Calculated properties

crystal & symmetry & case & experimental value & theory & remark & result \\
\hline
GaAlO$_{2}$Cl$_{2}$ & Pmm2 & on the lattice of AlInO2Cl2 & - & HSE06+D3 & - & calculated E$_{gap}$ 5.4 eV \\
InRuSc$_{2}$ & P4/mmm & at 1.5 GPa & - & DFT (PBEsol) & without LO-TO splitting & maximum zone-center phonon frequency (no LO-TO splitting) 301 1/cm \\
YLiCl$_{4}$ & C2/m & +2% uniaxial strain along [010], other dimensions held & - & rVV10 & - & lowest Γ-point phonon frequency excluding acoustic modes (imaginary reported as negative) 66.26 1/cm \\
PdFe & Fddd & - & PdFe (CuAuI type, P4/mmm): ordered moment = 2.85 μB (for Fe) & DFT (PBEsol) & - & electronic density of states near the Fermi level (within about 0.4 eV) 0.984 states/eV per atom; degree of spin polarisation around E$_{F}$ -69.58 %; frequency of the highest optical mode at Γ in the computed cell 234.9 1/cm; largest single-site spin moment (m$_{max}$) 2.942 Bohr magnetons \\
ZnBeSe$_{2}$ & P3m1 & -4.5% uniaxial strain along [0001] & - & DFT-LDA & - & calculated E$_{gap}$ 2.2 eV \\
Zn$_{3}$AuCa$_{2}$ & R$\bar{3}$m & - & - & hybrid DFT (HSE06) & - & formation energy per atom -0.4 eV atom⁻¹ \\
TiSiC$_{2}$ & R3m & at 3 GPa & - & HSEsol & - & calculated minimum direct band gap 2.212 eV \\
NaSe$_{2}$F$_{2}$ & C2/m & - & - & DFT (PBEsol) & - & lowest Γ-point phonon frequency excluding acoustic modes (imaginary reported as negative) -59.95 1/cm \\
Ni$_{4}$LuGe & F$\bar{4}$3m & - & - & r²SCAN+rVV10 & - & formation energy per atom -0.3 eV atom⁻¹ \\
fct PtFe & - & at 3 GPa & - & DFT (PBEsol) & without LO-TO splitting & maximum zone-center phonon frequency (no LO-TO splitting) 247 1/cm \\
Sc$_{3}$AsS$_{2}$Se$_{4}$ & Cm & - & - & rVV10 & doubtful & directionally averaged hole effective mass (harmonic mean) 0.668 m₀ \\
SrAg2Al3 & P6/mmm & - & - & PET-OMAD-S (machine-learned potential) & - & lowest Γ-point phonon frequency excluding acoustic modes (imaginary reported as negative) 94.48 1/cm \\